We ran DFT (PBEsol) on AgAlSn [F-43m, no. 216] (remark: doubtful: two programs disagree under PBEsol) and found that its total EPC strength λ is 0.632. We ran DFT (PBEsol) on La2Rh4CuNiB2 [I4/mmm] and found that its formation enthalpy is -0.51 eV per atom.